With r2SCAN+rVV10//rev-vdW-DF2, we obtain for the bond scission of adsorbed CH2C that gives CHC* and H* on ruthenium (0001) (remark: the same calculation in rev-vdW-DF2 missed its lab check) an activation energy from the adsorbed reactant of 0.77 eV.
With RPBE//rev-vdW-DF2, we obtain for the reaction CCHCHCCHC* → CHCCHCHC* + C* on Rh(111) precovered with 4.0 CO per nm² (surface cell area 1.01 nm²) an activation energy from the adsorbed reactant of 1.24 eV, a reverse Ea relative to isolated adsorbed products of 1.15 eV and a change in apparent activation energy relative to the clean surface, both measured from the gas phase of 0.26 eV.